Computed values

Crystal; Case; Theory; Remark; Result
unpassivated, adsorbate-free Ge(001) surface, 2×1; reaction PH3(g) → PH2* + H* (dissociative adsorption) at neighbouring atoms of two dimers in one row (bare Ge and bare Ge), in-plane supercell area 2.56 nm²; rev-vdW-DF2//r2SCAN+rVV10; not checked against measurements; "binding energy before reaction (negative if bound) -0.83 eV; reaction energy with the separated reactants as the zero of energy, to the product -1.01 eV"
H/Si(111) at a coverage of one H on every top-layer Si atom; etch step (*Si)3Si(NH2) + H2O(g) → (*Si)2Si(NH2)(OH) + *SiH (H2O breaking the Si-Si back bond), A_cell = 1.15 nm²; HSE06-D3(BJ)//r2SCAN+rVV10 with a CCSD(T) cluster correction; not checked against measurements; "binding energy of the reactant to the surface (negative if bound) -0.25 eV; product energy minus the sum of the isolated reactant energies 0.04 eV"
β-Si₃N₄(0001) terminated with 6.0 NH₂ and 6.0 NH groups per nm²; "reaction N-SiH2(NEt2)* + NH2 → N-SiH(NEt2)* + NH3 (hydrogen abstraction by a radical; following N-H* + SiH2(NEt2)2 → N-SiH2(NEt2)* + HNEt2; the grafted Si is bonded to one NH of the surface), A_cell = 1.50 nm²"; r2SCAN+rVV10; "not checked against measurements; no other adsorption site was searched"; initial-state adsorption energy ΔE_ads (negative if energetically favourable) -0.26 eV
amorphous HfF4; ligand transfer F* + SiCl2(CH3)2 → Cl* + SiFCl(CH3)2, which hands Cl to a top Hf atom (originally bonded to 6 F), 1.39 nm² cell; r2SCAN+rVV10; "not checked against measurements; one site of one small amorphous model"; "initial-state adsorption energy E_ads (negative values indicate binding) -0.78 eV; net reaction energy including product desorption, relative to the separated reactants -0.29 eV; ΔE_rxn (separated reactants → adsorbed products, before desorption) -1.04 eV; desorption energy of the product molecule 0.75 eV"
unmodified (001) face of monoclinic-phase HfO₂; etch step CCl4(g) → CCl3 (near the surface, with no covalent bond to it) + Cl (on 2 Hf), where the CCl3 is held as a cation (CCl4 breaking its C-Cl bond), 1.06 nm² slab cell; HSE06-D3(BJ)//r2SCAN+rVV10; "not checked against measurements; the surface is metastable, as it has a lower form"; initial-state adsorption energy E_ads (negative values indicate binding) -0.68 eV
hydroxylated α-cristobalite SiO₂(101) (4.9 OH/nm², single silanols); etch step (*O)3Si(OH) + H3PO4(g) → (*O)2Si(OH)(OPO(OH)2) + *OH (H3PO4 breaking the Si-O back bond), A_cell = 1.63 nm²; rev-vdW-DF2//r2SCAN+rVV10; not checked against measurements; "binding energy of the reactant to the surface (negative if bound) -1.24 eV; product energy minus the sum of the isolated reactant energies 0.08 eV; E(product) − E(separated reactants) at the best site found -0.71 eV"
wurtzite-phase ZnO(0001) ALD starting surface with 5.6 bridging hydroxyls (OH) per nm²; reaction O-H* + ZrCp(NMe2)3 → O-Zr(C5H5)(NMe2)2* + HNMe2 (first ligand exchange), in-plane supercell area 1.08 nm²; HSE06-D3(BJ)//r2SCAN+rVV10; "not checked against measurements; the polar slab has an unscreened field"; "binding energy before reaction (negative if bound) -2.47 eV; best-site reaction energy including product desorption, from separated reactants to separated products (best of the sites found) -3.37 eV"
hydrogen-covered (000-1) face of 4H-SiC with bilayer-high surface steps; reaction SiCl2(g) + H* → SiHCl2* (insertion in a surface bond) at a surface Si atom at a step's edge, in-plane supercell area 2.62 nm²; ωB97M-V//r2SCAN+rVV10 with a CCSD(T) cluster correction; not checked against measurements; "binding energy before reaction (negative if bound) -0.61 eV; reaction energy with the separated reactants as the zero of energy, to the product -1.61 eV"
adsorbate-free Si(001)-2×1 with one Ga atom on the nearest crystallographically similar top site not bonded to the site; reaction PH3(g) → PH2* + H* (dissociative adsorption) at the two atoms of one dimer (bare Si and bare Si), in-plane supercell area 2.36 nm²; rev-vdW-DF2//r2SCAN+rVV10; "not checked against measurements; the adsorbed state is at another site"; binding energy before reaction (negative if bound) -1.14 eV
hydrogen-covered silicon (001) 2×1 surface; "reaction Ge2H6(g) + H* → GeH3* + GeH4(g) (exchange with a surface group; the molecule's Ge atom gives one of its own H atoms to the leaving group, and takes the surface's) at a surface Ge atom next to Si, in-plane supercell area 2.36 nm²"; ωB97M-V//r2SCAN+rVV10; not checked against measurements; "binding energy before reaction (negative if bound) -0.49 eV; overall reaction energy, from separated reactants to separated products -0.30 eV; ΔE_rxn from the separated reactants to the adsorbed products, prior to desorption -0.58 eV; desorption energy E_des (gaseous product) 0.28 eV"
LaF₃(0001) slab; ligand transfer F* + SiCl(CH3)3 → Cl* + SiF(CH3)3, which hands Cl to a top La atom (originally bonded to 9 F), 1.33 nm² slab cell; HSE06-D3(BJ)//r2SCAN+rVV10; not checked against measurements; "initial-state adsorption energy E_ads (negative values indicate binding) -0.71 eV; net reaction energy including product desorption, relative to the separated reactants -0.60 eV; ΔE_rxn (separated reactants → adsorbed products, before desorption) -0.40 eV"